First-principles data

[LDA] NbSn₂S₄Se₂ (P3m1) (remark: doubtful: it includes the strain energy of another functional's geometry): formation energy per atom = -0.44 eV atom⁻¹
[r²SCAN+D4+SOC] C12H8AuN5O3 (C2), +1.5% biaxial strain in the (001) plane, other dimensions held (remark: doubtful): harmonic mean of the directional hole effective masses = 2.324 m_0
[PBEsol] LuSe₂ (Pmmn), under uniaxial strain of +3% in the [100] direction, other dimensions fixed (remark: doubtful: the cells may differ in a second way, such as a distortion that only some of them made, so their differences needn't come from the stated change): average nearest-neighbor distance ⟨d_NN⟩ = 2.799 angstrom, min. Lu–1NN distance = 2.866 angstrom, longest Lu bond length in the first coordination shell = 3.060 angstrom
[PBEsol] Hf3NbC2Si2 (P-3m1), P-3m1 order with 17% unlike pairs: formation energy per atom = -0.80 eV atom⁻¹